Calculations on Hf7Pd16PtSn8 in Fm-3m with r2SCAN yield a formation energy from the elements of -0.67 eV per atom.

With HSE06, we obtain for ZrMo2O8 in P-31c a computed min. direct gap of 4.58 eV and a computed band gap including spin-orbit coupling of 4.46 eV.